With RPBE + harmonic transition-state theory on rescaled rev-vdW-DF2 geometries and vibrations, we obtain for outward migration of F at the Si-terminated (10-11) surface of hexagonal MoSi2 (the most weakly bound atom of an adsorbed layer of 9.8 F atoms/nm² (7 per cell), with the others left on the surface, from its most stable site 2.15 to 4.3 Å deep to that up to 2.15 Å deep) (remark: not checked against measurements; metastable, as a structure with a displaced host atom lies lower) a log₁₀(k/s⁻¹) at 200 °C of 7.2, a log₁₀(k/s⁻¹) at 300 °C of 8.2 and a log₁₀(k/s⁻¹) at 400 °C of 8.9.